{"compound": "sodium trivanadate", "space_group": "P2/c", "method": "r²SCAN+U", "calculated density [g/cm^3]": 3.85, "energy relative to competing phases [meV per atom]": 31}
{"compound": "TiTaSi", "space_group": "P4/nmm", "method": "r²SCAN", "calculated density [g/cm^3]": 9.15, "energy relative to competing phases [meV per atom]": 75, "atomization energy per atom [eV/atom]": 6.38, "DOS at the Fermi level [per eV per atom]": 0.43}
{"compound": "KLaTe4", "space_group": "P4/nbm", "method": "r²SCAN+rVV10", "calculated density [g/cm^3]": 5.36, "energy relative to competing phases [meV per atom]": 7, "atomization energy per atom [eV/atom]": 3.72}
{"compound": "LiZn2InSe4", "space_group": "I-42m", "method": "r²SCAN", "calculated density [g/cm^3]": 4.86, "energy relative to competing phases [meV per atom]": 8, "atomization energy per atom [eV/atom]": 3.07}
{"compound": "TbCrO3", "space_group": "Pnma", "method": "r²SCAN+U", "calculated density [g/cm^3]": 7.81, "energy relative to competing phases [meV per atom]": -79}
{"compound": "AlO(OH)", "space_group": "Cmc21", "method": "r²SCAN", "calculated density [g/cm^3]": 3.12, "energy relative to competing phases [meV per atom]": 5, "atomization energy per atom [eV/atom]": 5.39, "experimental value": "AlO(OH) (phase not stated): density = 3.01 g/cm³"}
{"compound": "K4Cu3O6", "space_group": "C2/m", "method": "r²SCAN", "calculated density [g/cm^3]": 3.33, "energy relative to competing phases [meV per atom]": 5, "atomization energy per atom [eV/atom]": 3.67, "DOS at the Fermi level [per eV per atom]": 0.21}
{"compound": "cobalt diphosphide", "space_group": "P21/c", "method": "r²SCAN", "calculated density [g/cm^3]": 5.17, "energy relative to competing phases [meV per atom]": -10, "atomization energy per atom [eV/atom]": 4.35, "experimental value": "density = 5.08 g/cm³ (monoclinic, 300 K)"}
{"compound": "Pt3Tl2", "space_group": "P63/mmc", "method": "r²SCAN+rVV10", "calculated density [g/cm^3]": 17.10, "atomization energy per atom [eV/atom]": 4.77, "DOS at the Fermi level [per eV per atom]": 0.11}
{"compound": "MnVOF4", "space_group": "Cc", "method": "GGA-PBE", "calculated density [g/cm^3]": 3.57, "energy relative to competing phases [meV per atom]": 23, "atomization energy per atom [eV/atom]": 4.97}
{"compound": "Co2WCl7", "space_group": "Pmc21", "method": "r²SCAN+U", "calculated density [g/cm^3]": 3.03, "energy relative to competing phases [meV per atom]": 47}
{"compound": "Ru2O5", "space_group": "C2/c", "method": "r²SCAN", "calculated density [g/cm^3]": 6.33, "energy relative to competing phases [meV per atom]": -4, "atomization energy per atom [eV/atom]": 4.86}
{"compound": "GdN", "space_group": "Fm-3m", "method": "r²SCAN", "calculated density [g/cm^3]": 9.24, "atomization energy per atom [eV/atom]": 6.18, "DOS at the Fermi level [per eV per atom]": 0.029, "experimental value": "density = 9.1 g/cm³ (NaCl type)"}
{"compound": "monoclinic copper germanium sulfide", "method": "GGA-PBE", "calculated density [g/cm^3]": 4.34, "energy relative to competing phases [meV per atom]": 9, "atomization energy per atom [eV/atom]": 3.65, "experimental value": "density = 4.36 g/cm³"}
{"compound": "Ba2BiAt", "space_group": "R-3m", "method": "r²SCAN+rVV10", "calculated density [g/cm^3]": 6.06, "energy relative to competing phases [meV per atom]": -25}
{"compound": "wurtzite cadmium selenide", "space_group": "P63mc", "method": "GGA-PBE", "calculated density [g/cm^3]": 5.34, "energy relative to competing phases [meV per atom]": -376, "atomization energy per atom [eV/atom]": 2.31, "experimental value": "density = 5.74 g/cm³ (300 K), cohesive energy = 484 kJ/mol (heats of formation)"}
{"compound": "CaFeO2Cl", "space_group": "C2/m", "method": "r²SCAN+U", "calculated density [g/cm^3]": 3.33, "energy relative to competing phases [meV per atom]": -18}
{"compound": "RbWSbO6", "space_group": "Ima2", "method": "r²SCAN", "calculated density [g/cm^3]": 5.93, "energy relative to competing phases [meV per atom]": -38, "atomization energy per atom [eV/atom]": 5.23}
{"compound": "Ce2GdAs2", "space_group": "R-3m", "method": "r²SCAN", "calculated density [g/cm^3]": 6.56, "atomization energy per atom [eV/atom]": 4.79, "DOS at the Fermi level [per eV per atom]": 2.71}
{"compound": "MgNiO2", "space_group": "Fd-3m", "method": "r²SCAN", "calculated density [g/cm^3]": 5.21, "energy relative to competing phases [meV per atom]": 24, "atomization energy per atom [eV/atom]": 5.07}
{"compound": "LiNbIrGa", "space_group": "F-43m", "method": "GGA-PBE", "calculated density [g/cm^3]": 10.28, "energy relative to competing phases [meV per atom]": -142, "atomization energy per atom [eV/atom]": 5.23}
{"compound": "Cu5Be3Zn2", "space_group": "P4/mmm", "method": "r²SCAN", "calculated density [g/cm^3]": 7.38, "energy relative to competing phases [meV per atom]": 11, "atomization energy per atom [eV/atom]": 3.49, "DOS at the Fermi level [per eV per atom]": 0.22}
{"compound": "Ba2XeO6", "space_group": "P-3m1", "method": "GGA-PBE", "calculated density [g/cm^3]": 5.95, "energy relative to competing phases [meV per atom]": 277, "atomization energy per atom [eV/atom]": 3.48}
{"compound": "AlSb2Te2Cl4", "space_group": "P-1", "method": "r²SCAN+rVV10", "calculated density [g/cm^3]": 4.02, "energy relative to competing phases [meV per atom]": -2, "atomization energy per atom [eV/atom]": 3.21}